Computed values

CuTiSe2 in R3m, rhombohedral was studied in optB86b-vdW, where its formation energy equals -0.8 eV/atom. CdAl2SiP4 in I-4 was studied in r²SCAN+rVV10, where its net magnetic moment equals 0.0 μB/atom. Within r²SCAN, a Tl2SiO5(101) slab in Pnnm, orthorhombic is found to have a surface energy of 0.6 J/m2. Within PBEsol, Na2Ni3O7 in P-1, triclinic is found to have a volume of 11 Å³/atom. Within PBEsol, Hf12Pb5B6Bi4 in P-62m is found to have a density of 12.06 g/cm³, an energy above competing phases of 56 meV/atom and a states at Fermi level of 0.39 per eV per atom. Ni2PdPt2 in R-3m was studied in r²SCAN, where its formation energy equals -0.1 eV/atom. Within r²SCAN+rVV10, Mg3ZnO4 in Pm-3m, cubic is found to have a density of 4.49 g/cm³, an energy above competing phases of 17 meV/atom and a cohesive energy of 4.98 eV/atom. Within HSE06, BaGe(BO3)2 in R-3c, rhombohedral is found to have a calculated least direct gap of 6.42 eV.